compound  symmetry  case  method  remark  calculated bandgap energy [eV]  measured
zinc-blende HgSe  F-43m  (110) surface, 15.5 Å film  PBEsol  doubtful: the gap is so narrow that the bands may be crossed or inverted  0.08  bulk HgSe (F-43m): band gap = 0.0 eV (zero-gap material)
Zr6NiTe2  P-62m  -  HSE06  -  0.00  -